Computed values

Calculations on diffusion of Co along the (11-23)[1-100] symmetric tilt GB in hcp Ru with DFT (r2SCAN) (remark: this method missed its lab check) yield an Arrhenius activation energy for diffusion along [1-100], including any point-defect formation term of 1.68 eV.